Simulation summary

compound & system & method & remark & A_iso(⁶⁷Zn) [MHz] & principal value of A(⁶⁷Zn) with the smallest magnitude [MHz] & principal ⁶⁷Zn HFCC (middle in magnitude) [MHz] & ⁶⁷Zn hyperfine principal value (largest in magnitude) [MHz] \\
\hline
amorphous In-Ga-Zn oxide (In:Ga:Zn = 1:2:1) & Zn atom (neighbours O at 1.92, 1.95, 1.98 and 2.09 Å; nearest metal Ga at 3.07 Å; 2.68 Å from the defect) at an O vacancy with one H 3.4 Å away (charge 0; as H on metal; the missing O was bonded to 1 In, 2 Ga and 1 Zn; the metals nearest to the vacant site are In at 1.8 Å, Zn at 2.0 Å, Ga at 2.5 Å, Ga at 3.2 Å and Ga at 3.3 Å) & HSE06 on r2SCAN geometries & not checked against measurements; a learned potential made the glass; the isotropic part lacks core polarization; this form is never the stable one in HSE06 & 14.2 & 13.0 & 13.4 & 16.1 \\
amorphous InGaZnO_x (In/Ga/Zn molar ratio 1/3/6) & Zn atom (neighbours O at 1.83 and 1.87 Å; nearest metal Ga at 2.62 Å; 2.04 Å from the defect) at an O vacancy holding one H (charge 0; as H on metal; the missing O was bonded to 2 Ga and 2 Zn; nearest metals Zn at 2.0 Å, Zn at 2.1 Å, Ga at 2.1 Å, Ga at 2.3 Å and Zn at 3.1 Å) & DFT (r2SCAN) & not checked against measurements; a learned potential made the glass; the isotropic part lacks core polarization; this form is never the stable one in HSE06 & 165 & 148 & 159 & 187 \\
amorphous In-Zn-O with In:Zn = 5:1 & Zn atom (neighbours O at 1.93, 1.98, 1.98 and 2.11 Å; nearest metal Zn at 3.15 Å; 4.17 Å from the defect) at interstitial H (charge 0; as H on metal; nearest metals Zn at 1.8 Å, In at 2.2 Å, In at 2.8 Å, In at 3.0 Å and Zn at 3.1 Å) & DFT (r2SCAN) & a learned potential made the glass; the structure isn't a minimum in HSE06; the isotropic part lacks core polarization; this form is never the stable one in HSE06 & -13.9 & -6.7 & -17.0 & -18.1 \\
amorphous In-Zn oxide (In:Zn = 1:3) & Zn atom (neighbours O at 1.85, 1.87 and 2.04 Å; nearest metal Zn at 2.87 Å; 2.71 Å from the defect) at an O vacancy holding one H (charge 0; as H on metal; the missing O was bonded to 4 Zn; nearest metals Zn at 1.9 Å, Zn at 2.1 Å, Zn at 2.1 Å, Zn at 2.7 Å and Zn at 3.3 Å) & HSE06 on r2SCAN geometries & not checked against measurements; a learned potential made the glass; the structure isn't a minimum in HSE06; it may ionize in a larger cell; the isotropic part lacks core polarization; this form is never the stable one in HSE06 & 110 & 100 & 104 & 125 \\